Calculated properties

r2SCAN molecular dynamics gives one impact of a neutral 8 eV He atom on adsorbate-free W(100) (incident along the normal, on a line that passes 1.86 Å from W at the top and 1.99 Å from W at the top, slab at 0 K) (remark: not checked against measurements; one trajectory, not a mean) a final count N_broken of broken slab bonds of 0.00.
r2SCAN molecular dynamics gives one impact of a neutral 25 eV Ar atom on bare (-111)-oriented monoclinic HfO2 surface (incident along the normal, on a line that passes 0.80 Å from O 1.2 Å below the top and 1.59 Å from Hf 1.2 Å below the top, slab at 0 K) (remark: not checked against measurements; one trajectory, not a mean) a number of the slab's bonds left broken (between the atoms that remain, after relaxing) of 2 and a number of new bonds in the slab (between the atoms that remain, after relaxing) of 1.